DFT results

With DFT-PBEsol, we obtain for HfTaPd10 (space group C2/m) a density of states within about 0.4 eV of the Fermi energy of 0.532 states/eV per atom, a G_VRH of 82.41 GPa, an E_VRH of 218.3 GPa, a largest normal-mode wavenumber at the simulation cell's Brillouin-zone center of 225.2 1/cm, a mixing energy relative to TaPd5 and HfPd5 in the Cmmm structure of -1.986 meV/atom and a polycrystalline Poisson's ratio ν (Hill average) of 0.324. With DFT-r2SCAN, we obtain for LuAl2Si2 (space group P-3m1) (+0.8% biaxial strain in the (0001) plane) a calculated band gap of 0.00 eV. With DFT-r2SCAN, we obtain for Ag2LiSb (space group P63/mmc) a density of states within about 0.4 eV of the Fermi energy of 0.069 states/eV per atom and a largest normal-mode wavenumber at the simulation cell's Brillouin-zone center of 357.4 1/cm. With DFT-PBEsol, we obtain for HfPdZn2 (space group P4/mmm) an E_f of -0.31 eV/atom.